Simulation summary

α-cristobalite SiO2(101) with 4.9 single silanols per nm², F atom (in a molecule with no bond to the surface; bonded to I; F-I 1.83 Å) of intact adsorbed IF5, coverage 0.61 per nm² / r2SCAN ΔSCF on r2SCAN+rVV10 geometries (remark: not checked against measurements) / initial-state part of the F 1s shift (relative to F bonded to I in gaseous IF5, 1.83 Å from its heavy neighbour): -0.43 eV
La2O3(0001) (hexagonal phase, clean surface), F atom (bonded to Mo; one of 3 alike) of intact adsorbed MoF6, θ = 0.83 nm⁻² / r2SCAN ΔSCF on r2SCAN+rVV10 geometries (remark: not checked against measurements; partly dissociated, with a bond stretched by over 18%; at best metastable, as a reacted form is lower; a bond of the surface opens) / F 1s BE shift, initial-state part (reference: F bonded to Mo in gas-phase MoF6): -2.46 eV